First-principles data

Q: What does r2SCAN+rVV10 give for the reaction Mn* + 2 Cl* + 2 CH3CN(g) → Mn vacancy + MnCl2(CH3CN)2(g) at a top Mn atom (originally bonded to 5 Cl) on MnCl$_2$(10$\bar{1}$4) facet (1.58 nm² cell) (remark: not checked against measurements)?
A: The overall ΔE per removed atom is 1.19 eV.